r²SCAN gives a randomly mixed alloy of Cr1.5V1.5Ge (No. 223) a mixing energy per atom (ΔE_mix) of -28.7 meV/atom, a regular-solution interaction parameter of -0.153 eV per shared site, a net spin magnetic moment per atom of 0.00 μB per atom, a density ρ of 7.45 g cm⁻³ and a relative volume deviation from Vegard's law of -2.9 %.
r²SCAN+rVV10 predicts that a random alloy of MgTe0.5Se0.5 (P63mc) has a mixing energy per atom (ΔE_mix) of 15.4 meV/atom, a regular-solution interaction parameter of 0.123 eV per shared site, a density ρ of 3.59 g cm⁻³ and a relative volume deviation from Vegard's law of -0.3 %.